Computed values

We ran r2SCAN meta-GGA on monoclinic uranium osmium silicide (U₂Os₃Si₅) (C2/c) and found that its unsigned on-site spin magnetic moment (U, w/ SOC) is 1.86 μB.